| compound | symmetry | system | method | remark | result |
|---|---|---|---|---|---|
| Au₂Nb₃ | I4/mmm | - | vdW-DF-cx | - | density of states within about 0.4 eV of the Fermi energy 0.667 states/eV per atom |
| Ni₃VZr₂ | R3̄m | - | MS1 | - | density of states within about 0.4 eV of the Fermi energy 1.157 states/eV per atom |
| AgSbTe | C2/m | - | PBEsol+D3(BJ) | - | density of states within about 0.4 eV of the Fermi energy 0.295 states/eV per atom |
| Ge₆Hf₄Ru₇ | Im3̄m | - | DFT (r2SCAN) | doubtful: the average over energy may be far from the value at the Fermi level itself, and can even change the other way | density of states within about 0.4 eV of the Fermi energy 0.463 states/eV per atom |
| CGaMo₂ MAX phase | - | F_{C} center, site fraction 1/8 | hybrid DFT (HSE06) | - | density of states within about 0.4 eV of the Fermi energy 0.395 states/eV per atom |
| MoS₁₀Sn₄ | C2/m | - | rVV10 | - | density of states within about 0.4 eV of the Fermi energy 0.347 states/eV per atom; spin polarization around the Fermi energy 10.46 %; Hill-averaged shear modulus GH 20.41 GPa; isotropic Young's modulus in the Voigt–Reuss–Hill (VRH) scheme 52.03 GPa; maximum local spin moment 0.549 μB; Poisson's ratio νH in the Hill approximation 0.275 |
| Al₂CoTa | P4/mmm | - | LAK | - | density of states within about 0.4 eV of the Fermi energy 0.406 states/eV per atom |
| In₂Pt | Fm3̄m | - | DFT (LDA) | - | density of states within about 0.4 eV of the Fermi energy 0.396 states/eV per atom |
| BCaNRu | P4/nmm | P_{N} center, site fraction 1/8 | DFT-PBEsol | - | density of states within about 0.4 eV of the Fermi energy 0.370 states/eV per atom |
| Ag₂BiPd₅ | C2/m | Bi_{Ag}× center, 32 atoms per supercell | DFT-PBEsol | - | density of states within about 0.4 eV of the Fermi energy 0.449 states/eV per atom |
| Nb₃Te₄ | P6₃/m | Sc_{Nb} center, x_Sc = 8.33% | r²SCAN+SOC | - | density of states within about 0.4 eV of the Fermi energy 0.372 states/eV per atom |
| RhPtPd2Ga2 | Pmc21 | - | DFT (LDA) | - | density of states within about 0.4 eV of the Fermi energy 0.488 states/eV per atom |
| Co₆Hf₂Si₆Zr | C2/m | V_{Hf}× center, 30 atoms per supercell | DFT-PBEsol | - | density of states within about 0.4 eV of the Fermi energy 0.535 states/eV per atom |
| C₃MoSiTi | P3m1 | Ge_{C} center (site 1 of 6), site fraction 1/18 | hybrid DFT (HSE06) | - | density of states within about 0.4 eV of the Fermi energy 0.120 states/eV per atom |
| Ge₅Sn₂ | P1̄ | Ge_{Sn}× center (next to 3 Ge and 1 Sn), 28 atoms per supercell | DFT-PBEsol | - | density of states within about 0.4 eV of the Fermi energy 0.090 states/eV per atom |
| Mg2CeNi9 | R-3m | - | DFT (r2SCAN) | - | density of states within about 0.4 eV of the Fermi energy 0.964 states/eV per atom; spin polarization around the Fermi energy -43.66 %; maximum local spin moment 0.414 μB |
| Fe3Co5 | R-3m | neutral B interstitial, 32-atom cell | DFT-PBEsol | - | density of states within about 0.4 eV of the Fermi energy 0.954 states/eV per atom; spin polarization around the Fermi energy -60.89 %; total magnetization of the cell 63.48 μB; maximum local spin moment 2.700 μB |
| CdCu₄Yb | F4̄3m | Cd_{Yb}× center, 24 atoms per supercell | hybrid DFT (HSE06) | doubtful | density of states within about 0.4 eV of the Fermi energy 0.353 states/eV per atom |
| AgCa₂Zn₅ | P2₁/m | Agᵢ× center, 32 atoms per supercell | DFT (r2SCAN) | - | density of states within about 0.4 eV of the Fermi energy 0.436 states/eV per atom |
| Co₇Ta₆ | R3̄m | - | optPBE-vdW | - | density of states within about 0.4 eV of the Fermi energy 1.178 states/eV per atom |
| NbSn4S6Se4 | P3m1 | Te substituting for Se (site 3 of 4), 1 in 12 | HSE06+D3(BJ) | doubtful: the cells may differ in a second way, such as a distortion that only some of them made, so their differences needn't come from the stated change | density of states within about 0.4 eV of the Fermi energy 0.130 states/eV per atom |
| Cu₃NiSe₂Te₂ | Cmm2 | - | DFT (LDA) | - | density of states within about 0.4 eV of the Fermi energy 0.750 states/eV per atom |
| Ir₆TaZr | P4/mmm | V_{Ir}× center (site 1 of 2), 32 atoms per supercell | DFT (r2SCAN) | - | density of states within about 0.4 eV of the Fermi energy 0.606 states/eV per atom |
| Nb6WIr | Amm2 | Sn substituting for Nb (site 2 of 4), 8.33% Sn | DFT (r2SCAN) | - | density of states within about 0.4 eV of the Fermi energy 0.706 states/eV per atom |